First-principles data

Pt6Se (R-3m, no. 166)
functional: DFT-r2SCAN
E_form: 0.17 eV/atom

ZrTiSi2 (Pmm2), at 3 GPa
functional: DFT-r2SCAN
density of states within about 0.4 eV of the Fermi energy: 0.509 states/eV per atom

GaAlSe2 (I4/mcm, no. 140), +1.5% (001) biaxial strain
functional: DFT-HSE06
strain perpendicular to the (001) plane: -0.467 %

SrCaSCl2 (P2/m)
functional: r2SCAN+rVV10
cell volume per atom: 27.5 Å³/atom